First-principles data

| Crystal | Symmetry | System | Functional | Result | experiment |
|---|---|---|---|---|---|
| In2MoO6 | P321 | - | DFT-r2SCAN | total magnetic moment per atom 0.00 μ_B/atom | - |
| MgMoO4 | P-1 | non-spin-polarized | DFT-r2SCAN | ΔHf -2.50 eV per atom | MgMoO4 (C2/m): formation enthalpy = -329.9 kcal/mol (298 K) |